DFT-r2SCAN gives a nanosheet of CoAsO4 (space group C2/m) (4 monolayers) an ionization energy of 7.8 eV.
DFT-HSE06 predicts that the (001) surface of V4AgS8 (space group I-4m2) (4.8 Å film) (remark: doubtful) has an electron affinity χ of 5.3 eV.
DFT-r2SCAN predicts that indium substituting for copper in 3R-CuAlO2 (site fraction 1/7) has a unit cell dimension a of 2.852 Å, a unit-cell parameter c of 17.40 Å, an average distance from the dopant site to its 2 nearest neighbors of 2.195 Å and an atomic volume change ΔΩ/Ω0 of 3.202 %.
PET-MAD-S 1.6+D3(BJ) (machine-learned potential) predicts that a (11-20)-oriented surface of ordered In0.25Ga0.75P0.25As0.75 (space group R3m) (t_film = 8.1 Å) has an E_surf of 0.8 J/m².
DFT-PBEsol gives a (11-20) surface slab of CTa2 (thickness ≈ 8 Å, Sc substituted for the outermost Ta) an average distance from each atom to its closest neighbor of 2.109 Å, a distance between the outermost atomic planes of 6.331 Å and a distance from a substituent to the closest unsubstituted atom of the slab of 2.086 Å.
DFT (LDA) predicts that a sheet of PbB2O3F2 (space group P31m) (1 layer) (remark: doubtful) has an electron affinity χ of 6.4 eV.
DFT-HSE06 gives bismuth substituting for antimony in ordered In0.75Ga0.25As0.5Sb0.5 (space group Pmm2) (site fraction 1/8) a calculated HOMO-LUMO energy gap ΔEHL of 0.000 eV.
BEEF-vdW gives zinc substituting for silver in a sheet of Ag2HfCl6 (site fraction 1/8) an ionization energy of 4.6 eV.